Simulation summary

| Formula | Symmetry | Method | Result |
|---|---|---|---|
| Hf$_3$Ti$_4$TaN$_8$ | No. 166 | DFT-r2SCAN | Hf 5d orbital occupancy per atom 2.4; occupied Hf 5d band centre relative to E$_F$ -5.09 eV; Ti 3d orbital occupancy per atom 2.5; occupied Ti 3d band centre relative to E$_F$ -3.71 eV; Ta 5d orbital occupancy per atom 3.2; occupied Ta 5d band centre relative to E$_F$ -4.69 eV |
| YFe$_6$Si$_6$ | No. 191 | DFT-r2SCAN | Y 4d orbital occupancy per atom 2.7; occupied Y 4d band centre relative to E$_F$ -3.64 eV; Fe 3d orbital occupancy per atom 6.9; occupied Fe 3d band centre relative to E$_F$ -2.92 eV; Si 3p orbital occupancy per atom 2.9; occupied Si 3p band centre relative to E$_F$ -4.30 eV |
| Pd$_8$CuAl$_2$ | No. 12 | DFT-r2SCAN | Pd 4d orbital occupancy per atom 9.4; occupied Pd 4d band centre relative to E$_F$ -2.83 eV; Cu 3d orbital occupancy per atom 9.8; occupied Cu 3d band centre relative to E$_F$ -2.11 eV; Al 3p orbital occupancy per atom 2.0; occupied Al 3p band centre relative to E$_F$ -4.09 eV |
| Mn$_2$Cu$_3$Sb$_4$ | No. 194 | DFT-r2SCAN | Mn 3d orbital occupancy per atom 5.8; occupied Mn 3d band centre relative to E$_F$ -2.76 eV; Cu 3d orbital occupancy per atom 9.8; occupied Cu 3d band centre relative to E$_F$ -3.20 eV; Sb 5s orbital occupancy per atom 1.7; occupied Sb 5s band centre relative to E$_F$ -9.79 eV |
| CaPtF$_6$ (calcium hexafluoroplatinate) | No. 163 | DFT-r2SCAN | Pt 5d orbital occupancy per atom 7.3; VBM-referenced center of mass of the occupied Pt 5d partial DOS -3.14 eV; F 2p orbital occupancy per atom 5.6; VBM-referenced center of mass of the occupied F 2p partial DOS -3.41 eV |
| NaHS$_3$ | No. 4 | DFT-r2SCAN | H 1s orbital occupancy per atom 0.6; VBM-referenced center of mass of the occupied H 1s partial DOS -6.30 eV; S 3p orbital occupancy per atom 4.4; VBM-referenced center of mass of the occupied S 3p partial DOS -3.37 eV |
| Au$_2$GaSn | No. 59 | DFT-r2SCAN | Sn 5s orbital occupancy per atom 1.7; occupied Sn 5s band centre relative to E$_F$ -7.11 eV; Sn 5p orbital occupancy per atom 2.6; occupied Sn 5p band centre relative to E$_F$ -3.51 eV |
| ZrSe2IBr | P-1 | r2SCAN+rVV10 | Zr 4d orbital occupancy per atom 2.7; Se 4p orbital occupancy per atom 4.2; VBM-referenced center of mass of the occupied Se 4p partial DOS -2.83 eV; I 5p orbital occupancy per atom 5.3; VBM-referenced center of mass of the occupied I 5p partial DOS -2.02 eV; Br 4p orbital occupancy per atom 5.3 |